Simulation summary

formula	symmetry	case	method	remark	electronic density of states near the Fermi level (within about 0.2 eV) [states/eV per atom]
MgAg3	-	(111) film, about 9 Å thick	RPBE	doubtful	0.450
HfZr2TiN2	Amm2	-	PBE	-	0.504